Calculated properties

a-In–Ga–Zn–O with cation ratio In:Ga:Zn = 1:4:1, O atom (bonded to 3 Ga; 2.73 Å from the defect) at an O vacancy with one H 3.1 Å away (charge -1; as H on metal; the missing O was bonded to 3 Ga; the metals nearest to the vacant site are Ga at 1.6 Å, Ga at 2.3 Å, Ga at 2.6 Å, Ga at 3.0 Å and Zn at 3.2 Å) by HSE06 on r2SCAN geometries (remark: such values missed their lab check; a learned potential made the glass; it may ionize in a larger cell; metals trap two of the electrons, and in HSE06 such forms are almost never as stable as charge +1; includes a lasting rearrangement of the glass) → ¹⁷O quadrupolar coupling constant C_Q 5.74 MHz
CH3CH2OH* → CH2CH2OH* + H*, Ru(0001), 1.9 chd nm⁻² precoverage, 1.59 nm² cell, chd: 1,3-cyclohexadiene by r2SCAN+rVV10//rev-vdW-DF2 (remark: the same calculation in rev-vdW-DF2 missed its lab check on clean surfaces' barriers; the clean surface's cell may differ in width) → change in apparent activation energy relative to the clean surface, both measured from the gas phase 0.51 eV
bare Pt(111), ordered monolayer of the phosphonic acid C7H9O3P (R-PO(OH)2 → RPO3H* + ½ H2, R = benzyl), 5 molecules per nm², 2 per cell by optB88-vdW on rev-vdW-DF2 geometries (remark: not checked against measurements; noisy by about 0.05 eV) → work function of the surface without the monolayer 5.98 eV
rutile-phase GeO2 (space group P42/mnm) with 2.08% of the O atoms replaced by H (1.5×10²¹ cm⁻³), periodic dopants in the neutral charge state, lattice vectors of the r2SCAN-relaxed undoped host, spin-orbit effects omitted by LAK on r2SCAN geometries (remark: not checked against measurements) → EF relative to the CB edge (undoped host, rigid bands, equal number of added electrons) 1.263 eV, electronic density of states at EF from the undoped band structure, rigidly filled with the same number of conduction electrons 2.3e+21 per eV per cm³